C14H24Si2 (space group C2/m, No. 12) (P = 2 GPa) was studied in r2SCAN+D3(BJ) (remark: doubtful), where its CBM effective mass equals 1.75 m0.
Within DFT (PBEsol), LiScPdGe (space group P-43m, No. 215) is found to have a volume per atom of 16 Å3/atom.
Within DFT (r2SCAN), LaPd5 (space group F-43m, No. 216) (using the LaCu5 cell parameters) is found to have a bulk modulus B0 of 292 GPa.
Within DFT (PBEsol), AgCu8 (space group C2/m, No. 12) is found to have a relative energy vs. the I4/mmm polymorph of 2.20 meV/atom.
Within DFT (PBEsol), Mg2Hg2Zn3CuS8 (space group Pm) is found to have an optical reflectivity at a wavelength of 589 nm of 18.38 %, a n(589 nm) of 2.471, an imaginary refractive index (589 nm) of 0.249, a n(193 nm) of 2.515 and an imaginary refractive index (193 nm) of 1.850.
Within PET-MAD-S 1.6 (machine-learned potential), ordered InP0.125As0.5Sb0.375 (space group R3m, No. 160) is found to have a formation energy from the elements of -0.3 eV atom⁻¹.
Within DFT (PBEsol), Nb4VB6 (space group Cmmm, No. 65) is found to have a formation energy from the elements of -0.8 eV atom⁻¹.
BaSrPt2Ga3 (space group Cm, No. 8) was studied in DFT (r2SCAN), where its electronic DOS in a window of about ±0.2 eV centered on the Fermi energy equals 0.436 states/eV per atom.
HfPtO4 (space group Cmmm, No. 65) (relaxed from Cmmm) was studied in r2SCAN+D3(BJ) (remark: doubtful), where its hole conductivity effective mass (directional harmonic mean) equals 1.616 m0.
Within MVS, Rb2Cd2AsBi (space group P4mm) is found to have a CBM effective mass of 0.22 m0.
Within DFT (r2SCAN), Zn2GaAl (space group C2/m) (remark: doubtful: the k-mesh, or the interpolation on it, may be too coarse) is found to have an electronic DOS in a window of about ±0.2 eV centered on the Fermi energy of 0.264 states/eV per atom and a mean magnitude of the group velocity on the Fermi surface of 14.75 10⁵ m/s.
Within hybrid DFT (HSE06), LiCdAlTe3 (space group Cm, No. 8) is found to have a CBM effective mass of 0.20 m0.
Within DFT (PBEsol), MnCoNi4 (space group Pmmm, No. 47) is found to have a theoretical energy gap of 0.0 eV.
CdHfN2 (space group P3m1, No. 156) was studied in DFT (LDA), where its Debye temperature from elastic constants equals 358.4 K.
MnNiF6 (space group R-3) was studied in DFT (PBEsol) (remark: doubtful), where its CBM effective mass equals 1.51 m0.
Within DFT (LDA), NiCo2 (space group Fd-3m) (on the lattice of RhCo2) is found to have an electronic DOS in a window of about ±0.2 eV centered on the Fermi energy of 1.660 states/eV per atom, a degree of spin polarisation around EF of -77.08 % and a maximum local spin moment of 1.733 μB.